the reaction TiCl2* → TiCl* + Cl* on Si-terminated TiSi(210) (axes b < c < a) | rev-vdW-DF2 (remark: this method missed its lab check) | activation barrier from the adsorbed reactant 1.14 eV
cubic CoSi₂ [Fm3̄m, No. 225], migration of the Sn interstitial | optB86b-vdW on r2SCAN geometries (remark: not checked against measurements) | migration barrier (in all three dimensions) 2.52 eV | solution energy at the highest saddle (against bulk Sn) 5.65 eV
isolated neutral Ge–Pt diatomic system, lowest-lying electronic state obtained | scalar-relativistic r2SCAN | highest occupied orbital energy (0.35 Å apart) -4.06 eV | highest occupied orbital energy (0.4 Å apart) -3.90 eV | highest occupied orbital energy (0.45 Å apart) -4.49 eV | highest occupied orbital energy (0.5 Å apart) -4.24 eV | highest occupied orbital energy (0.6 Å apart) -4.11 eV | highest occupied orbital energy (0.7 Å apart) -4.43 eV
gaseous AuF3⁺, doublet, cation of: gold trifluoride | ωB97X-D3(BJ) | shortest Au-F distance (center to ligand) 1.825 Å | longest Au-F distance (center to ligand) 1.856 Å | smallest F-Au-F angle 92 degrees | largest F-Au-F angle 177 degrees